DFT results

a Si vacancy near the interface of SiO2 on the polar faces of 4H-SiC (model 4), 3.8 Å into the 4H-SiC from interface 2, the C face, (000-1), of 4H-SiC against SiO2, at a site bonded to 4 C by hybrid DFT (HSE06) (remark: one site in one model; the defect moves or rebonds away from this site; this method missed its lab check) -> thermodynamic charge-state transition energy (+2/+1) measured from the valence band top of 4H-SiC 1.27 eV, (+2/+1) level below EC of 4H-SiC 1.87 eV, Et − Ev (+2/+1), a-SiO2 3.78 eV, trap level (+2/+1) below EC of a-SiO2 3.69 eV, thermodynamic charge-state transition energy (+1/0) measured from the valence band top of 4H-SiC 2.00 eV, (+1/0) level below EC of 4H-SiC 1.13 eV